Calculated properties

interstitial N near the interface of SiO2 on Si3N4, 5.9 Å into the amorphous Si3N4 from interface 1, bonded to 3 Si at charge +1, bonded to 3 Si at charge -1 | TASK (remark: one site in one model; the glass itself may hold the carrier; the defect moves or rebonds away from this site; the same calculation in HSE06 missed its lab check) | defect level (+1/0) above EV of a-Si3N4: 0.03 eV